{"compound": "BiNbO6Ti", "space_group": "#33", "system": "neutral oxygen vacancy defect (v_O), O-rich", "method": "r²SCAN+U", "energy of formation [eV]": 5.01}
{"compound": "Ga2Pd3Y", "space_group": "#194", "system": "neutral gallium vacancy defect (v_Ga), Ga-rich", "method": "DFT-r2SCAN", "energy of formation [eV]": 1.84}
{"compound": "Ge2N2Sr3", "space_group": "#11", "system": "neutral nitrogen vacancy defect (v_N), N-rich", "method": "DFT-r2SCAN", "energy of formation [eV]": 1.52}
{"compound": "Ca2Ir", "space_group": "#225", "system": "neutral iridium vacancy defect (v_Ir), Ir-rich", "method": "DFT-r2SCAN", "energy of formation [eV]": 0.35}
{"compound": "Ba3Pt2Zn", "space_group": "#62", "system": "neutral platinum vacancy defect (v_Pt), Pt-rich", "method": "DFT-r2SCAN", "energy of formation [eV]": 2.07}
{"compound": "B2O5PbZn", "space_group": "#5", "system": "neutral oxygen vacancy defect (v_O), O-rich", "method": "r²SCAN+rVV10", "energy of formation [eV]": 5.09}
{"compound": "As4K2Zn5", "space_group": "#63", "system": "neutral zinc vacancy defect (v_Zn), Zn-rich", "method": "DFT-r2SCAN", "energy of formation [eV]": 1.18}
{"compound": "Y4HfN5", "space_group": "I4", "system": "neutral N vacancy, N-rich", "method": "DFT-r2SCAN", "energy of formation [eV]": 4.24}
{"compound": "AlGeSe3", "space_group": "#162", "system": "neutral selenium vacancy defect (v_Se), Se-rich", "method": "r²SCAN+rVV10", "energy of formation [eV]": 1.42}
{"compound": "GdFeO3-type O3TiY", "system": "neutral oxygen vacancy defect (v_O), O-rich", "method": "DFT-HSE06", "energy of formation [eV]": 6.31}
{"compound": "Cu2La3Pd3", "space_group": "#63", "system": "neutral palladium vacancy defect (v_Pd), Pd-rich", "method": "DFT-r2SCAN", "energy of formation [eV]": 1.63}
{"compound": "Ca2Ge7O16", "space_group": "#117", "system": "neutral germanium vacancy defect (v_Ge), Ge-rich", "method": "PBE0", "energy of formation [eV]": 7.67}
{"compound": "MgO4SnZn", "space_group": "#91", "system": "neutral zinc vacancy defect (v_Zn), Zn-rich", "method": "DFT-r2SCAN", "energy of formation [eV]": 7.41}
{"compound": "Zn2SiO4", "space_group": "I-42d", "system": "neutral Zn vacancy, Zn-rich", "method": "DFT-r2SCAN", "energy of formation [eV]": 7.22}
{"compound": "PdSn3Sr", "space_group": "#107", "system": "neutral strontium vacancy defect (v_Sr), Sr-rich", "method": "DFT-r2SCAN", "energy of formation [eV]": 2.87}
{"compound": "EuNNi", "space_group": "#131", "system": "neutral nitrogen vacancy defect (v_N), N-rich", "method": "DFT-r2SCAN", "energy of formation [eV]": 3.26}